C14H20O2S (space group P1) by r2SCAN+rVV10 shifted to the HSE06 gap => lowest photon energy with direct absorption coefficient α_dir ≥ 1 μm⁻¹ 4.55 eV, theoretical energy difference ΔE (absorption onset minus band gap) 0.10 eV, lowest photon energy with direct absorption coefficient α_dir ≥ 10 μm⁻¹ 5.10 eV, α_dir(589 nm) 0.00 per μm, ideal PCE at 0.5 μm absorber thickness (direct transitions only) 0.0 %
Cl6K2RbSb (space group R3, no. 146) by r2SCAN+rVV10 shifted to the HSE06 gap => lowest photon energy with direct absorption coefficient α_dir ≥ 1 μm⁻¹ 4.53 eV, theoretical energy difference ΔE (absorption onset minus band gap) 0.00 eV, lowest photon energy with direct absorption coefficient α_dir ≥ 10 μm⁻¹ 4.58 eV, α_dir(589 nm) 0.00 per μm, ideal PCE at 0.5 μm absorber thickness (direct transitions only) 0.0 %
Br2ClGd (space group C2/m, no. 12) by r2SCAN+rVV10 shifted to the HSE06 gap => lowest photon energy with direct absorption coefficient α_dir ≥ 1 μm⁻¹ 5.17 eV, theoretical energy difference ΔE (absorption onset minus band gap) 0.16 eV, lowest photon energy with direct absorption coefficient α_dir ≥ 10 μm⁻¹ 5.84 eV, α_dir(589 nm) 0.00 per μm, ideal PCE at 0.5 μm absorber thickness (direct transitions only) 0.0 %
NbO(N2H6)F5·H2O (space group Pnma) by r2SCAN+rVV10 shifted to the HSE06 gap => lowest photon energy with direct absorption coefficient α_dir ≥ 1 μm⁻¹ 6.77 eV, theoretical energy difference ΔE (absorption onset minus band gap) 0.10 eV, lowest photon energy with direct absorption coefficient α_dir ≥ 10 μm⁻¹ 7.11 eV, α_dir(589 nm) 0.00 per μm, ideal PCE at 0.5 μm absorber thickness (direct transitions only) 0.0 %
Br4LiNaPb (space group Imma, no. 74) by r2SCAN shifted to the HSE06 gap + SOC => lowest photon energy with direct absorption coefficient α_dir ≥ 1 μm⁻¹ 3.70 eV, theoretical energy difference ΔE (absorption onset minus band gap) 0.23 eV, lowest photon energy with direct absorption coefficient α_dir ≥ 10 μm⁻¹ 3.83 eV, α_dir(589 nm) 0.00 per μm, ideal PCE at 0.5 μm absorber thickness (direct transitions only) 0.5 %
BiCl6In (space group C2, no. 5) by r2SCAN+rVV10 shifted to the HSE06 gap => lowest photon energy with direct absorption coefficient α_dir ≥ 1 μm⁻¹ 4.73 eV, theoretical energy difference ΔE (absorption onset minus band gap) 0.15 eV, lowest photon energy with direct absorption coefficient α_dir ≥ 10 μm⁻¹ 4.89 eV, α_dir(589 nm) 0.00 per μm, ideal PCE at 0.5 μm absorber thickness (direct transitions only) 0.0 %
AcNaO6Ti2 (space group Imm2, no. 44) by r2SCAN shifted to the HSE06 gap => lowest photon energy with direct absorption coefficient α_dir ≥ 1 μm⁻¹ 3.70 eV, theoretical energy difference ΔE (absorption onset minus band gap) 0.21 eV, lowest photon energy with direct absorption coefficient α_dir ≥ 10 μm⁻¹ 4.06 eV, α_dir(589 nm) 0.00 per μm, ideal PCE at 0.5 μm absorber thickness (direct transitions only) 0.7 %
Rb4CdSi2O7 (space group P-1) by r2SCAN shifted to the HSE06 gap => lowest photon energy with direct absorption coefficient α_dir ≥ 1 μm⁻¹ 4.96 eV, theoretical energy difference ΔE (absorption onset minus band gap) 1.07 eV, lowest photon energy with direct absorption coefficient α_dir ≥ 10 μm⁻¹ 5.83 eV, α_dir(589 nm) 0.00 per μm, ideal PCE at 0.5 μm absorber thickness (direct transitions only) 0.0 %
Zn2Fe(PO4)2·4H2O (space group P21/c, no. 14) by r2SCAN+U shifted to the HSE06 gap => lowest photon energy with direct absorption coefficient α_dir ≥ 1 μm⁻¹ 6.12 eV, theoretical energy difference ΔE (absorption onset minus band gap) 2.45 eV, lowest photon energy with direct absorption coefficient α_dir ≥ 10 μm⁻¹ 6.76 eV, α_dir(589 nm) 0.00 per μm, ideal PCE at 0.5 μm absorber thickness (direct transitions only) 0.0 %
F6Ge2Sr (space group C2/c, no. 15) by r2SCAN shifted to the HSE06 gap => lowest photon energy with direct absorption coefficient α_dir ≥ 1 μm⁻¹ 5.42 eV, theoretical energy difference ΔE (absorption onset minus band gap) 0.08 eV, lowest photon energy with direct absorption coefficient α_dir ≥ 10 μm⁻¹ 5.53 eV, α_dir(589 nm) 0.00 per μm, ideal PCE at 0.5 μm absorber thickness (direct transitions only) 0.0 %
BeMnSe2 (space group I-42d, no. 122) by r2SCAN shifted to the HSE06 gap => lowest photon energy with direct absorption coefficient α_dir ≥ 1 μm⁻¹ 3.51 eV, theoretical energy difference ΔE (absorption onset minus band gap) 0.00 eV, lowest photon energy with direct absorption coefficient α_dir ≥ 10 μm⁻¹ 3.61 eV, α_dir(589 nm) 0.00 per μm, ideal PCE at 0.5 μm absorber thickness (direct transitions only) 1.2 %
Cl6CsMgMo (space group P312, no. 149) by r2SCAN+U+rVV10 shifted to the HSE06 gap => lowest photon energy with direct absorption coefficient α_dir ≥ 1 μm⁻¹ 4.14 eV, theoretical energy difference ΔE (absorption onset minus band gap) 0.42 eV, lowest photon energy with direct absorption coefficient α_dir ≥ 10 μm⁻¹ 5.32 eV, α_dir(589 nm) 0.00 per μm, ideal PCE at 0.5 μm absorber thickness (direct transitions only) 0.0 %
C28H26N2O4Ti (space group C2, no. 5) by r2SCAN+rVV10 shifted to the HSE06 gap => lowest photon energy with direct absorption coefficient α_dir ≥ 1 μm⁻¹ 2.83 eV, theoretical energy difference ΔE (absorption onset minus band gap) 0.04 eV, lowest photon energy with direct absorption coefficient α_dir ≥ 10 μm⁻¹ 3.92 eV, α_dir(589 nm) 0.00 per μm, ideal PCE at 0.5 μm absorber thickness (direct transitions only) 2.9 %
Cd2MgO6Te (space group P21/c, no. 14) by r2SCAN shifted to the HSE06 gap => lowest photon energy with direct absorption coefficient α_dir ≥ 1 μm⁻¹ 4.18 eV, theoretical energy difference ΔE (absorption onset minus band gap) 0.83 eV, lowest photon energy with direct absorption coefficient α_dir ≥ 10 μm⁻¹ 4.73 eV, α_dir(589 nm) 0.00 per μm, ideal PCE at 0.5 μm absorber thickness (direct transitions only) 0.1 %
β-F3Y by r2SCAN shifted to the HSE06 gap => lowest photon energy with direct absorption coefficient α_dir ≥ 1 μm⁻¹ 10.39 eV, theoretical energy difference ΔE (absorption onset minus band gap) 0.13 eV, lowest photon energy with direct absorption coefficient α_dir ≥ 10 μm⁻¹ 10.66 eV, α_dir(589 nm) 0.00 per μm, ideal PCE at 0.5 μm absorber thickness (direct transitions only) 0.0 %
B4CoO7 (space group Cmcm, no. 63) by r2SCAN+U shifted to the HSE06 gap => lowest photon energy with direct absorption coefficient α_dir ≥ 1 μm⁻¹ 5.31 eV, theoretical energy difference ΔE (absorption onset minus band gap) 0.19 eV, lowest photon energy with direct absorption coefficient α_dir ≥ 10 μm⁻¹ 6.32 eV, α_dir(589 nm) 0.00 per μm, ideal PCE at 0.5 μm absorber thickness (direct transitions only) 0.0 %